DFT results

clean amorphous InGaZnO4 surface, Cl atom (bonded to Ga of the surface) of reacted SiH2Cl2 (split into ClH2Si (on O and Zn) and Cl (on Ga)), coverage 0.86 per nm² by HSE06 ΔSCF on r2SCAN+rVV10 geometries (remark: its lab check passed, but had no case like this; one small patch, and a learned potential made the glass; other products may be lower) → Cl 2p3/2 XPS binding energy referred to the vacuum level of the surface before adsorption and calibrated to a single measured peak 204.78 eV
dissociation of SiH3N(C(CH3)(NCH(CH3)2))(CH(CH3)2)* into iPr-amd* and SiH3* on the Co(0001) surface, iPr-amd: N,N'-diisopropylacetamidinate by RPBE//rev-vdW-DF2 (remark: the path may rise further; it probably has a faster way to split; only an estimate, as no saddle converged; further bonds break past the saddle) → transition-state energy referenced to the vapour-phase reactant 1.60 eV